Relaxed structures from a DFT study of interstitial Ge near the interface of HfO2/SiO2 on Si0.75Ge0.25(001) strained to Si

They can include metastable forms and reference structures, such as a clean host or a free molecule. Learned potentials proposed many of the starting structures, and made any amorphous part.

A periodic cell (Ge23H4Hf33O130Si100, charge +2), relaxed in r2SCAN:
290
Lattice="10.8885 0 0 0 10.8885 0 1.0626 -0.3853 38.1647" pbc="T T T"
O 2.806 2.826 0.088
Si 4 3.939 0.148
O 8.217 8.185 0.129
Si 9.394 9.304 0.134
Si 1.945 7.089 0.237
Si 4.036 9.419 0.229
Si 1.561 1.798 0.276
Si 7.475 1.852 0.428
Si 9.138 3.608 0.448
Si 7.161 6.984 0.359
Si 0.157 8.162 1.413
Ge 2.785 0.094 1.492
Si 5.665 2.887 1.528
Si 8.46 0.094 1.609
Si 3.023 5.553 1.612
Ge 5.541 8.197 1.602
Ge 8.285 5.41 1.723
Ge 10.929 2.779 1.76
Si 4.237 1.516 2.794
Si 9.771 6.833 2.93
Si 1.412 9.54 2.853
Ge 6.962 9.638 2.928
Ge 1.515 4.266 2.965
Si 6.892 4.127 3.129
Si 4.315 6.821 3.079
Si 9.717 1.319 3.15
Si 5.551 0.198 4.228
Si 2.753 8.146 4.229
Ge 2.919 2.808 4.335
Si 0.219 -0.034 4.423
Si 8.312 2.721 4.43
Si 0.148 5.532 4.436
Ge 8.37 8.203 4.354
Si 5.63 5.512 4.522
Si 3.69 10.007 5.189
Si 1.538 1.418 5.724
Si 6.949 1.347 5.782
Si 4.265 4.129 5.789
Si 9.728 4.086 5.781
Si 1.539 6.846 5.763
Si 7.098 6.795 5.827
Si 9.75 9.526 5.769
Ge 5.348 10.168 6.865
Ge 8.4 -0.02 7.189
Si 2.835 0.14 7.188
Ge 5.622 2.749 7.168
Si 0.215 2.756 7.172
Ge 2.924 5.497 7.177
Si 8.441 5.452 7.199
Ge 11.06 8.146 7.188
Si 5.956 7.966 7.481
Si 4.348 1.33 8.582
Si 9.781 1.371 8.557
Si 1.596 4.085 8.567
Ge 7.024 4.12 8.577
Si 4.338 6.758 8.634
Si 9.775 6.762 8.634
Ge 1.578 9.539 8.556
Si 7.24 9.453 8.772
Si 3.006 2.779 9.943
Si 5.771 -0.016 9.977
Si 11.083 -0.009 9.965
Ge 8.39 2.691 9.994
Si 5.666 5.43 10.037
Si 11.154 5.42 9.982
Ge 3.006 8.179 9.999
Si 8.548 8.125 10.123
Si 1.613 1.383 11.167
Si 9.748 4.099 11.315
Si 4.429 9.548 11.327
Si 7.051 1.318 11.446
Si 4.363 4.066 11.435
Si 1.615 6.788 11.361
Si 7.042 6.802 11.353
Si 9.828 9.526 11.478
Ge 3.014 0.089 12.57
Ge 11.101 2.639 12.596
Si 3.028 5.515 12.75
Si 5.716 2.693 12.838
Ge 8.381 5.438 12.77
Si 11.198 8.148 12.785
Ge 5.736 8.175 12.809
Si 8.392 -0.053 12.855
Ge 1.603 4.06 13.919
Si 1.739 9.565 13.949
Si 4.343 1.298 14.148
Si 9.822 1.289 14.108
Si 9.801 6.816 14.135
Si 7.037 4.065 14.228
Si 4.281 6.897 14.227
Ge 7.086 9.505 14.401
Si 2.676 2.488 15.283
Si 10.974 5.182 15.31
Si 0.597 0.138 15.357
Si 8.765 2.926 15.393
Si 3.327 8.747 15.448
Si 5.876 5.732 15.502
Si 5.123 10.401 15.491
Si 8.302 7.804 15.681
O 1.602 1.358 15.764
O 9.877 4.059 15.838
O 7.109 6.722 15.904
H 0.875 5.791 16.397
O 3.079 3.312 16.606
O 8.221 2.139 16.704
O 11.234 10.196 16.738
H 5.397 -0.041 16.884
O 5.113 5.413 16.894
O 2.516 8.605 16.885
O 8.942 8.066 17.154
Si 1.308 9.32 17.746
O 6.505 3.557 17.985
O 10.048 5.876 18.15
Si 7.868 2.7 18.197
Si 2.608 3.36 18.166
O 1.083 3.954 18.259
Si 5.335 4.634 18.299
Si 9.811 7.46 18.407
O 11.25 8.201 18.415
O 2.7 1.866 18.736
O 9.241 3.444 18.672
O 3.853 4.191 18.817
Si 10.516 4.469 18.844
O 1.987 10.24 18.874
O 7.399 1.51 19.148
O 5.98 5.554 19.451
Si 2.084 0.744 19.715
O 9.006 7.7 19.805
O 0.581 1.27 20.05
O 6.667 10.054 20.135
Si 7.529 0.527 20.421
O 10.735 4.744 20.401
O 9.135 0.264 20.548
O 2.95 0.562 21.05
Si 6.391 5.18 20.982
Si 10.386 1.027 21.206
O 7.832 4.515 21.236
Si 9.193 7.981 21.403
Hf 5.99 8.798 21.486
O 5.278 4.149 21.589
O 6.385 6.657 21.665
O 10.367 8.951 21.719
O 7.094 1.18 21.82
O 3.244 5.745 21.811
O 10.022 2.411 22.045
Hf 9.709 4.453 22.011
O 4.136 8.218 22.016
O 7.856 8.569 22.219
O 2.847 3.127 22.32
Si 3.88 4.354 22.347
O 9.32 6.574 22.253
O 1.538 7.686 22.295
O 11.026 0.271 22.488
Si 3.003 7.175 22.515
O 5.373 10.277 22.736
Hf 3.148 1.027 22.969
O 11.286 4.811 23.303
Hf 0.684 9.223 23.273
O 2.571 9.942 23.444
Hf 7.572 6.637 23.5
Hf 6.57 0.838 23.707
O 4.903 1.96 23.745
O 1.575 1.806 23.887
O 3.828 4.592 24.002
O 6.459 5.006 23.967
Hf 10.421 1.528 24.111
O 8.85 4.855 24.103
O 8.396 1.979 24.16
O 3.336 7.2 24.191
O 5.866 7.616 24.183
Hf 1.835 3.82 24.328
Hf 4.421 9.186 24.282
O 11.452 7.817 24.806
Hf 10.419 6.025 24.89
O 8.722 7.45 24.945
O 10.617 10.589 24.88
Hf 5.024 5.919 25.129
O 6.199 10.138 25.051
O 3.697 0.339 25.2
Hf 7.49 3.6 25.162
O 10.981 3.069 25.405
O 1.367 5.471 25.625
O 6.571 1.661 25.71
Hf 4.531 2.201 25.879
O 2.701 3.002 26.052
O 5.574 4.009 26.077
Hf 2.14 7.311 26.157
O 3.697 8.769 26.18
O 6.682 6.266 26.466
O 3.746 6.018 26.656
O 8.58 9.761 26.673
O 9.77 5.981 26.76
Hf 6.798 -0.258 26.915
Hf 8.276 7.581 26.935
Hf 10.498 10.412 26.931
O 1.429 0.769 26.994
O 1.257 9.112 27.012
Hf 2.995 10.471 27.044
O 7.977 3.75 27.056
O 9.898 1.446 27.172
Hf 0.911 2.708 27.297
O 4.667 0.88 27.502
O 6.477 8.796 27.705
Hf 6.484 4.908 28.032
O 1.92 6.893 28.217
O 9.951 7.934 28.167
O 7.243 1.117 28.349
O 10.366 3.9 28.353
Hf 8.851 2.484 28.517
O 2.212 3.778 28.467
O 4.875 3.651 28.585
Hf 3.352 5.459 28.63
O 7.997 6.162 28.694
Hf 9.928 5.842 28.889
O 5.197 6.371 28.996
O 2.741 9.709 29.005
O 10.59 10.324 29.018
Hf 11.698 8.503 29.113
Hf 5.567 1.869 29.335
O 0.891 1.852 29.495
O 7.265 3.456 29.544
Hf 5.738 8.31 29.527
O 5.375 10.461 29.796
O 3.701 1.493 30.048
Hf 2.323 2.952 30.338
O 11.038 6.929 30.263
O 9.242 1.872 30.424
O 2.876 5.104 30.525
O 7.353 8.192 30.512
Hf 10.863 0.479 30.723
Hf 3.575 10.347 30.651
O 9.496 4.658 30.876
O 4.369 8.451 31.033
O 0.893 9.354 31.027
O 5.819 2.488 31.375
Hf 7.892 3.23 31.522
O 1.913 0.849 31.748
O 1.018 3.681 31.79
Si 10.539 4.497 32.086
Si 7.672 8.396 32.078
O 3.46 3.367 32.216
O 7.038 4.917 32.209
Hf 11.121 7.854 32.253
O 9.843 0.081 32.424
O 2.351 7.204 32.402
O 9.13 7.836 32.363
O 7.416 9.944 32.455
Si 4.794 2.588 32.637
Hf 2.472 5.176 32.579
O 7.768 1.704 32.788
O 11.191 5.803 32.766
O 3.185 9.829 32.847
O 6.458 7.58 32.895
Si 8.367 0.238 33.052
Si 2.717 0.465 33.126
O 4.229 1.115 33.052
O 4.68 5.929 33.081
Hf 4.019 7.943 33.078
O 9.717 3.579 33.191
Si 6.329 5.927 33.212
O 5.407 3.32 33.968
O 11.169 8.707 34.062
O 1.892 0.773 34.451
O 2.378 5.182 34.56
O 7.138 5.824 34.638
O 8.214 0.055 34.686
Si 9.936 3.431 34.836
O 3.379 7.603 34.961
O 11.46 2.888 35.197
O 8.754 2.507 35.414
O 9.601 4.904 35.407
O 9.217 7.457 35.394
Si 1.911 1.973 35.538
O 3.446 2.549 35.478
Si 5.069 2.81 35.479
Si 10.717 8.129 35.476
Si 8.446 6.045 35.571
Si 2.395 6.444 35.555
Si 7.76 1.243 35.67
O 6.15 1.588 35.674
O 11.788 6.993 35.907
O 5.385 3.835 36.725
O 10.734 9.23 36.724
O 1.804 1.304 37.026
O 2.819 5.862 37.038
O 7.833 5.96 37.091
O 8.08 0.773 37.19
H 5.766 9.592 37.193
H 10.731 3.701 37.324
O 3.962 7.952 37.961

A periodic cell (Ge23H4Hf33O130Si100, charge +1, net moment 1 μB), relaxed in r2SCAN:
290
Lattice="10.8885 0 0 0 10.8885 0 1.0626 -0.3853 38.1647" pbc="T T T"
O 2.837 2.776 0.081
O 8.309 8.146 0.124
Si 4.043 3.875 0.192
Si 9.474 9.281 0.167
Si 4.069 9.406 0.25
Si 1.585 1.761 0.302
Si 1.996 7.077 0.26
Si 7.204 6.987 0.376
Si 7.492 1.819 0.453
Si 9.136 3.589 0.459
Ge 2.824 0.072 1.512
Si 0.236 8.147 1.471
Si 8.51 0.067 1.589
Si 5.674 2.797 1.583
Si 3.072 5.526 1.598
Ge 5.584 8.188 1.597
Ge 0.056 2.766 1.739
Ge 8.298 5.4 1.72
Si 4.29 1.393 2.899
Ge 1.542 4.249 2.946
Si 9.802 6.806 2.943
Si 1.514 9.534 2.93
Ge 7.03 9.622 2.922
Si 9.737 1.311 3.137
Si 6.907 4.107 3.12
Si 4.34 6.804 3.074
Si 5.631 0.062 4.311
Ge 2.933 2.785 4.294
Si 2.903 8.193 4.309
Ge 8.384 8.164 4.329
Si 8.335 2.729 4.412
Si 0.193 5.52 4.414
Si 0.22 10.842 4.412
Si 5.651 5.493 4.502
Si 6.975 1.367 5.733
Si 1.455 1.5 5.665
Si 1.579 6.854 5.724
Si 4.306 9.541 5.651
Si 9.727 9.529 5.75
Si 4.253 4.118 5.761
Si 9.705 4.131 5.767
Si 7.015 6.863 5.833
Ge 2.908 0.143 6.95
Ge 8.363 0.015 7.124
Ge 5.613 2.725 7.116
Ge 2.901 5.481 7.146
Ge 11.054 8.126 7.124
Si 11.055 2.781 7.159
Si 8.387 5.499 7.161
Si 5.611 8.258 7.205
Si 9.731 1.378 8.527
Si 1.546 4.114 8.548
Ge 6.997 4.124 8.541
Si 4.314 1.433 8.643
Si 4.318 6.785 8.555
Si 9.721 6.799 8.604
Si 7.052 9.549 8.581
Ge 1.483 9.552 8.57
Si 3.987 9.882 8.808
Ge 8.363 2.714 9.949
Si 2.936 2.824 9.936
Si 11.076 5.43 9.949
Si 11.011 0.029 9.952
Si 5.83 0.093 10.024
Si 5.642 5.457 9.964
Si 8.382 8.182 9.962
Ge 2.901 8.012 10.067
Si 1.56 1.401 11.152
Si 9.697 4.109 11.312
Si 6.998 6.825 11.302
Si 4.387 9.574 11.331
Si 4.312 4.125 11.39
Si 9.688 9.548 11.389
Si 7.078 1.405 11.511
Si 1.47 6.722 11.452
Ge 2.957 0.117 12.535
Ge 11.057 2.654 12.571
Ge 8.332 5.474 12.726
Si 11.068 8.191 12.745
Si 5.659 2.756 12.817
Si 2.981 5.51 12.77
Ge 5.708 8.174 12.785
Si 8.363 -0.028 12.871
Ge 1.556 4.049 13.934
Si 1.656 9.593 13.904
Si 4.296 1.327 14.111
Si 9.792 1.321 14.118
Si 9.729 6.841 14.127
Si 6.987 4.115 14.211
Si 4.24 6.913 14.221
Ge 7.039 9.52 14.398
Si 0.558 0.164 15.344
Si 2.648 2.488 15.278
Si 10.922 5.21 15.279
Si 8.713 2.964 15.365
Si 3.261 8.766 15.391
Si 5.057 10.416 15.44
Si 5.833 5.761 15.497
Si 8.249 7.827 15.677
O 1.597 1.345 15.789
O 9.817 4.1 15.831
O 7.048 6.759 15.937
H 0.816 5.826 16.369
O 3.072 3.306 16.606
O 8.169 2.178 16.684
O 11.185 10.212 16.726
H 5.299 -0.031 16.843
O 2.47 8.628 16.845
O 5.084 5.413 16.895
O 8.908 8.078 17.152
Si 1.274 9.341 17.716
O 6.467 3.556 18.03
Si 7.844 2.712 18.186
Si 2.588 3.371 18.156
O 1.06 3.961 18.241
O 10.027 5.893 18.159
Si 5.304 4.649 18.302
Si 9.787 7.479 18.395
O 11.224 8.224 18.407
O 9.218 3.456 18.663
O 2.684 1.887 18.753
O 3.82 4.213 18.822
Si 10.496 4.477 18.829
O 1.966 10.255 18.848
O 7.414 1.502 19.135
O 5.952 5.574 19.456
Si 2.066 0.746 19.704
O 8.993 7.717 19.807
O 0.562 1.266 20.05
O 6.659 10.059 20.139
Si 7.521 0.534 20.418
O 10.725 4.734 20.391
O 9.121 0.257 20.574
O 2.929 0.554 21.045
Si 6.387 5.184 20.975
Si 10.378 1.025 21.213
O 7.83 4.521 21.229
Si 9.19 7.984 21.402
Hf 5.991 8.796 21.483
O 5.281 4.15 21.59
O 6.387 6.658 21.671
O 10.367 8.947 21.73
O 7.075 1.195 21.811
O 3.245 5.744 21.815
Hf 9.708 4.454 22.003
O 4.139 8.217 22.024
O 10.02 2.41 22.053
O 9.317 6.574 22.25
O 7.854 8.572 22.225
O 2.851 3.126 22.32
Si 3.883 4.353 22.347
O 1.541 7.685 22.302
O 11.024 0.269 22.494
Si 3.006 7.173 22.52
O 5.375 10.274 22.737
Hf 3.148 1.022 22.96
O 11.288 4.806 23.302
Hf 0.686 9.222 23.28
O 2.575 9.941 23.447
Hf 7.575 6.634 23.502
Hf 6.572 0.838 23.702
O 4.902 1.955 23.745
O 1.581 1.801 23.886
O 3.832 4.591 24.003
O 6.464 5.001 23.969
Hf 10.426 1.526 24.117
O 8.854 4.853 24.106
O 8.4 1.973 24.161
O 3.34 7.198 24.196
O 5.87 7.611 24.192
Hf 1.839 3.816 24.328
Hf 4.427 9.184 24.286
O 11.456 7.815 24.812
Hf 10.424 6.021 24.891
O 8.728 7.446 24.948
O 10.626 10.586 24.887
O 6.21 10.135 25.049
Hf 5.03 5.913 25.134
O 3.707 0.329 25.205
Hf 7.494 3.596 25.165
O 10.991 3.065 25.409
O 1.374 5.468 25.622
O 6.576 1.659 25.707
Hf 4.536 2.192 25.881
O 2.709 2.998 26.051
O 5.58 4.002 26.079
Hf 2.148 7.306 26.161
O 3.707 8.762 26.185
O 6.694 6.258 26.47
O 3.753 6.013 26.659
O 8.591 9.757 26.677
O 9.782 5.979 26.764
Hf 6.807 -0.261 26.915
Hf 8.288 7.576 26.94
Hf 10.509 10.407 26.94
O 1.443 0.763 26.997
O 1.269 9.106 27.018
O 7.988 3.744 27.057
Hf 3.007 10.463 27.054
O 9.912 1.44 27.177
Hf 0.927 2.703 27.305
O 4.681 0.873 27.504
O 6.486 8.794 27.707
Hf 6.499 4.902 28.039
O 1.934 6.889 28.221
O 9.963 7.931 28.172
O 7.257 1.115 28.346
O 10.38 3.897 28.353
Hf 8.866 2.48 28.524
O 2.23 3.775 28.468
O 4.893 3.648 28.594
Hf 3.367 5.457 28.638
O 8.011 6.158 28.698
Hf 9.944 5.839 28.899
O 5.213 6.369 28.997
O 2.757 9.706 29.012
O 10.607 10.32 29.023
Hf 0.823 8.498 29.123
Hf 5.587 1.865 29.348
O 0.912 1.851 29.495
O 7.286 3.454 29.55
Hf 5.755 8.308 29.535
O 5.397 10.462 29.803
O 3.719 1.49 30.047
Hf 2.345 2.951 30.344
O 11.057 6.923 30.265
O 9.265 1.868 30.423
O 2.895 5.098 30.528
O 7.372 8.188 30.514
Hf 10.886 0.476 30.73
Hf 3.595 10.344 30.662
O 9.521 4.653 30.881
O 4.388 8.449 31.034
O 0.91 9.347 31.033
O 5.839 2.488 31.383
Hf 7.915 3.227 31.536
O 1.935 0.843 31.748
O 1.04 3.674 31.795
Si 10.562 4.49 32.095
Si 7.696 8.39 32.082
O 3.485 3.364 32.217
O 7.061 4.914 32.215
Hf 11.148 7.851 32.275
O 9.867 0.077 32.424
O 2.376 7.197 32.404
O 9.156 7.829 32.357
O 7.444 9.938 32.454
Hf 2.497 5.169 32.595
Si 4.817 2.586 32.652
O 7.791 1.694 32.782
O 11.217 5.797 32.769
O 3.203 9.824 32.846
O 6.482 7.576 32.898
O 4.249 1.107 33.042
Si 8.393 0.231 33.06
Si 2.737 0.461 33.132
O 4.707 5.927 33.083
Hf 4.04 7.936 33.094
O 9.74 3.57 33.195
Si 6.356 5.923 33.225
O 5.425 3.313 33.984
O 11.192 8.706 34.071
O 1.911 0.766 34.452
O 2.418 5.171 34.565
O 7.167 5.825 34.643
O 8.247 0.047 34.688
Si 9.959 3.421 34.85
O 3.4 7.591 34.961
O 11.485 2.872 35.201
O 8.769 2.497 35.405
O 9.624 4.9 35.4
O 9.245 7.457 35.388
O 3.469 2.536 35.477
Si 5.095 2.788 35.503
Si 10.747 8.122 35.494
O 6.17 1.554 35.649
Si 1.936 1.954 35.56
Si 8.475 6.046 35.586
Si 2.422 6.429 35.572
Si 7.783 1.229 35.682
O 11.806 6.961 35.879
O 10.804 9.205 36.743
O 5.433 3.785 36.758
O 1.84 1.268 37.032
O 2.838 5.859 37.049
O 7.867 5.968 37.098
O 8.095 0.767 37.195
H 5.791 9.599 37.217
H 10.71 3.659 37.32
O 4.005 7.935 37.947

A periodic cell (Ge23H4Hf33O130Si100, charge -1, net moment 1 μB), relaxed in r2SCAN:
290
Lattice="10.8885 0 0 0 10.8885 0 1.0626 -0.3853 38.1647" pbc="T T T"
O 2.886 2.659 0.004
O 8.343 8.12 0.047
Si 4.072 3.773 0.2
Si 9.538 9.231 0.152
Si 1.597 1.708 0.317
Si 2.026 7.003 0.293
Si 4.077 9.355 0.27
Si 7.236 6.975 0.377
Si 7.543 1.779 0.479
Si 9.162 3.571 0.484
Ge 2.815 0.012 1.531
Si 8.656 0.047 1.544
Si 0.253 8.084 1.482
Si 5.701 2.718 1.617
Si 3.109 5.417 1.587
Ge 5.624 8.171 1.606
Ge 8.303 5.379 1.735
Ge 0.098 2.76 1.762
Ge 7.166 9.613 2.836
Si 4.295 1.317 2.933
Si 1.476 9.509 2.946
Ge 1.599 4.186 3.017
Si 4.344 6.744 3.031
Si 9.828 6.755 2.967
Si 6.918 4.066 3.139
Si 9.785 1.3 3.172
Si 5.729 -0.035 4.227
Si 2.822 8.073 4.226
Ge 8.432 8.152 4.33
Ge 2.965 2.699 4.386
Si 8.32 2.677 4.445
Si 0.206 5.471 4.448
Si 5.655 5.471 4.499
Si 0.258 10.842 4.479
Si 4.697 8.983 5.163
Si 6.9 1.315 5.788
Si 1.532 1.414 5.827
Si 4.261 4.125 5.792
Si 9.716 4.079 5.792
Si 7.096 6.787 5.81
Si 1.546 6.851 5.769
Si 9.732 9.534 5.781
Ge 4.782 10.548 6.902
Ge 8.352 0.012 7.157
Ge 5.582 2.754 7.187
Si 11.068 2.764 7.186
Ge 2.895 5.496 7.17
Si 8.445 5.468 7.179
Si 5.734 8.117 7.158
Ge 11.064 8.18 7.179
Si 2.669 0.356 7.521
Si 4.292 6.862 8.54
Si 9.707 1.399 8.555
Si 1.509 4.162 8.579
Ge 6.983 4.177 8.566
Si 9.706 6.848 8.618
Si 6.959 9.577 8.57
Ge 1.463 9.593 8.658
Si 4.208 1.59 8.774
Si 5.647 0.105 9.943
Si 10.963 0.057 10.004
Ge 8.327 2.742 9.976
Si 5.616 5.544 9.968
Si 11.072 5.511 9.972
Ge 2.957 8.227 9.976
Si 8.364 8.258 9.966
Si 2.901 2.989 10.059
Si 1.525 1.469 11.175
Si 9.679 4.165 11.303
Si 6.978 6.906 11.304
Si 4.356 9.629 11.31
Si 6.962 1.393 11.436
Si 1.542 6.871 11.36
Si 9.647 9.603 11.437
Si 4.295 4.261 11.461
Ge 2.933 0.165 12.534
Ge 11.025 2.722 12.589
Ge 8.311 5.534 12.707
Si 11.078 8.246 12.725
Si 5.635 2.804 12.797
Si 2.948 5.643 12.787
Ge 5.666 8.26 12.776
Si 8.292 0.039 12.86
Ge 1.538 4.136 13.928
Si 1.632 9.656 13.919
Si 4.264 1.391 14.101
Si 9.742 1.377 14.11
Si 9.718 6.901 14.105
Si 6.969 4.166 14.185
Si 4.222 7.001 14.244
Ge 6.999 9.59 14.405
Si 0.525 0.234 15.338
Si 2.616 2.553 15.257
Si 8.688 3.033 15.35
Si 10.888 5.269 15.272
Si 3.247 8.844 15.403
Si 5.825 5.814 15.474
Si 5.028 10.496 15.454
Si 8.226 7.886 15.652
O 1.545 1.434 15.798
O 9.791 4.159 15.862
O 7.045 6.799 15.946
H 0.764 5.888 16.378
O 3.071 3.342 16.608
O 8.133 2.254 16.684
O 11.164 10.295 16.749
H 5.266 0.06 16.857
O 5.109 5.428 16.895
O 2.447 8.682 16.867
O 8.884 8.117 17.154
Si 1.247 9.399 17.707
Si 2.585 3.415 18.142
O 6.448 3.572 18.141
Si 7.84 2.746 18.189
O 10.013 5.938 18.2
O 1.054 3.997 18.251
Si 5.292 4.689 18.303
Si 9.767 7.529 18.382
O 11.195 8.288 18.423
O 9.212 3.487 18.692
O 2.685 1.939 18.776
O 3.803 4.265 18.83
Si 10.49 4.511 18.821
O 1.943 10.292 18.869
O 7.459 1.503 19.13
O 5.923 5.63 19.471
Si 2.061 0.787 19.697
O 8.976 7.756 19.817
O 0.562 1.314 20.067
O 6.671 10.074 20.146
Si 7.534 0.551 20.414
O 10.729 4.747 20.397
O 9.129 0.258 20.613
O 2.926 0.583 21.046
Si 6.38 5.202 20.966
Si 10.387 1.041 21.223
O 7.825 4.542 21.235
Si 9.184 7.996 21.405
Hf 6 8.798 21.466
O 5.282 4.16 21.593
O 6.383 6.665 21.692
O 7.073 1.213 21.808
O 3.245 5.754 21.819
O 10.355 8.955 21.767
Hf 9.709 4.465 21.989
O 10.021 2.418 22.078
O 4.151 8.225 22.053
O 7.846 8.577 22.238
O 2.848 3.138 22.329
Si 3.885 4.362 22.345
O 9.316 6.583 22.256
O 1.548 7.697 22.306
O 11.048 0.282 22.498
Si 3.009 7.18 22.528
O 5.388 10.273 22.732
Hf 3.149 1.026 22.951
O 11.29 4.81 23.306
Hf 0.692 9.231 23.288
Hf 7.577 6.629 23.504
O 2.585 9.948 23.451
Hf 6.577 0.84 23.692
O 4.904 1.953 23.746
O 1.589 1.804 23.896
O 3.837 4.597 24.003
O 6.468 4.994 23.974
Hf 10.432 1.53 24.121
O 8.856 4.855 24.116
O 8.406 1.968 24.169
O 3.341 7.197 24.203
O 5.876 7.602 24.218
Hf 1.846 3.819 24.327
Hf 4.439 9.182 24.28
O 11.463 7.816 24.817
Hf 10.429 6.022 24.891
O 10.632 10.585 24.887
O 8.733 7.443 24.954
O 6.227 10.13 25.041
Hf 5.039 5.906 25.141
O 3.724 0.32 25.214
Hf 7.501 3.593 25.168
O 10.998 3.064 25.414
O 1.38 5.467 25.623
O 6.58 1.652 25.706
Hf 4.544 2.18 25.883
O 2.719 2.995 26.049
O 5.587 3.993 26.083
Hf 2.16 7.301 26.16
O 3.719 8.757 26.186
O 6.708 6.241 26.477
O 3.76 6.004 26.66
O 8.603 9.748 26.681
O 9.79 5.97 26.765
Hf 6.816 -0.27 26.909
Hf 8.297 7.564 26.945
Hf 10.521 10.397 26.941
O 1.458 0.752 26.99
O 1.281 9.097 27.02
O 7.999 3.732 27.059
Hf 3.021 10.452 27.061
O 9.925 1.429 27.175
Hf 0.941 2.691 27.306
O 4.697 0.859 27.506
O 6.492 8.787 27.701
Hf 6.513 4.885 28.047
O 1.957 6.886 28.221
O 9.971 7.919 28.176
O 7.274 1.102 28.342
O 10.393 3.884 28.348
Hf 8.881 2.466 28.529
O 2.243 3.767 28.462
O 4.908 3.633 28.599
Hf 3.38 5.447 28.642
O 8.022 6.145 28.704
Hf 9.954 5.821 28.904
O 5.227 6.356 28.996
O 2.772 9.699 29.018
O 10.622 10.308 29.019
Hf 0.835 8.482 29.125
Hf 5.605 1.848 29.355
O 0.929 1.836 29.484
Hf 5.766 8.298 29.536
O 7.304 3.437 29.552
O 5.418 10.454 29.809
O 3.732 1.473 30.034
O 11.082 6.894 30.25
Hf 2.363 2.937 30.34
O 9.287 1.85 30.418
O 2.911 5.075 30.523
O 7.385 8.175 30.505
Hf 10.906 0.457 30.732
Hf 3.615 10.332 30.673
O 9.542 4.634 30.872
O 4.402 8.436 31.028
O 0.915 9.323 31.028
O 5.854 2.464 31.379
Hf 7.935 3.203 31.548
O 1.948 0.813 31.739
O 1.055 3.642 31.788
Si 10.578 4.46 32.092
Si 7.717 8.36 32.077
O 3.503 3.336 32.204
O 7.073 4.889 32.204
O 9.176 7.79 32.327
Hf 11.17 7.821 32.279
O 9.885 0.057 32.415
O 2.396 7.166 32.396
O 7.472 9.905 32.456
Hf 2.517 5.138 32.605
Si 4.831 2.554 32.653
O 7.803 1.655 32.761
O 11.24 5.765 32.761
O 3.205 9.791 32.839
O 6.501 7.548 32.886
O 4.258 1.065 33.002
Si 8.414 0.201 33.068
Si 2.742 0.429 33.133
O 4.725 5.901 33.069
Hf 4.053 7.906 33.107
O 9.746 3.539 33.178
Si 6.375 5.895 33.225
O 5.439 3.27 33.981
O 11.203 8.685 34.05
O 1.914 0.732 34.445
O 2.462 5.133 34.558
O 7.184 5.796 34.634
O 8.277 0.019 34.687
Si 9.971 3.389 34.85
O 3.416 7.552 34.952
O 11.499 2.838 35.171
O 9.261 7.428 35.34
O 3.48 2.489 35.438
O 8.769 2.468 35.372
O 9.639 4.874 35.37
Si 5.111 2.733 35.51
Si 10.764 8.085 35.479
O 6.184 1.492 35.612
Si 1.946 1.916 35.57
Si 8.493 6.021 35.59
Si 2.441 6.385 35.583
Si 7.801 1.193 35.696
O 11.81 6.898 35.805
O 10.867 9.158 36.711
O 5.466 3.719 36.753
O 1.84 1.236 37.029
O 2.835 5.822 37.049
O 7.894 5.943 37.089
O 8.123 0.754 37.199
H 5.756 9.564 37.216
H 10.712 3.624 37.323
O 4.045 7.849 37.956
